Calculated properties

## Ag2Pd14Te9 in I4/m
DFT-PBEsol results
D_calc: 10.08 g/cm^3
formation energy ΔEcp relative to the most competing phases: 23 meV atom⁻¹
density of states at the Fermi energy: 0.38 per eV per atom
expt.: density = 9.993 g/cm³ (lukkulaisvaaraite, calculated from X-ray cell)

## RbK2Ho(PO4)2 in P-3m1
DFT-r2SCAN results
D_calc: 4.05 g/cm^3
formation energy ΔEcp relative to the most competing phases: 0 meV atom⁻¹

## KZn4P3 in R-3m
r2SCAN+rVV10 results
D_calc: 4.16 g/cm^3
formation energy ΔEcp relative to the most competing phases: -3 meV atom⁻¹
crystal binding energy relative to isolated atoms: 2.68 eV atom⁻¹

## CaPt6P2 in Pa-3
DFT-r2SCAN results
D_calc: 13.93 g/cm^3
formation energy ΔEcp relative to the most competing phases: -12 meV atom⁻¹
crystal binding energy relative to isolated atoms: 5.51 eV atom⁻¹
density of states at the Fermi energy: 0.33 per eV per atom

## ordered In0.75Ga0.25Te in I-42m
r2SCAN+rVV10 results
D_calc: 6.19 g/cm^3
formation energy ΔEcp relative to the most competing phases: 76 meV atom⁻¹
crystal binding energy relative to isolated atoms: 2.98 eV atom⁻¹
density of states at the Fermi energy: 0.03 per eV per atom

## TlHo5Te4 in I4/m
DFT-r2SCAN results
D_calc: 8.85 g/cm^3
formation energy ΔEcp relative to the most competing phases: -5 meV atom⁻¹
density of states at the Fermi energy: 0.36 per eV per atom

## pseudobrookite-type Ga2TiO5
DFT-r2SCAN results
D_calc: 5.00 g/cm^3
formation energy ΔEcp relative to the most competing phases: 43 meV atom⁻¹
crystal binding energy relative to isolated atoms: 5.58 eV atom⁻¹

## Ag2InBSe4 in I-4
DFT-r2SCAN results
D_calc: 5.81 g/cm^3
formation energy ΔEcp relative to the most competing phases: 32 meV atom⁻¹
crystal binding energy relative to isolated atoms: 3.38 eV atom⁻¹

## K5Te3 in I4/m
r2SCAN+rVV10 results
D_calc: 3.24 g/cm^3
formation energy ΔEcp relative to the most competing phases: -20 meV atom⁻¹
crystal binding energy relative to isolated atoms: 2.69 eV atom⁻¹

## Sr5Nb4O15 in P-3c1
DFT-r2SCAN results
D_calc: 5.45 g/cm^3
formation energy ΔEcp relative to the most competing phases: -20 meV atom⁻¹
crystal binding energy relative to isolated atoms: 6.44 eV atom⁻¹
expt.: Sr5Nb4O15 (phase not stated): density = 5.49 g/cm³ (from XRD lattice parameters)

## NiAlW2O8 in P1
r2SCAN+U results
D_calc: 7.79 g/cm^3
formation energy ΔEcp relative to the most competing phases: 48 meV atom⁻¹

## Ho2C2Te in C2/c
DFT-HSE06 results
D_calc: 8.17 g/cm^3
formation energy ΔEcp relative to the most competing phases: 0 meV atom⁻¹